DFT results

## orthorhombic InSeCl (indium selenochloride) (Pmmn, orthorhombic)
HSE06+D3 results
magnetic moment per atom: 0.0 μB/atom

## AgCd2BO4 (I-42m)
HSE results
magnetic moment per atom: 0.0 μB/atom